We ran r²SCAN+D3(BJ) on a sheet of Ge3Si3P4As2 (remark: doubtful) and found that its CBM depth below vacuum is 3.85 eV.

We ran PBEsol on SiSn (space group R3m) (-3% biaxial strain in the (0001) plane) (remark: doubtful: the gap is so narrow that the bands may be inverted) and found that its effective mass of electrons is 0.22 mₑ.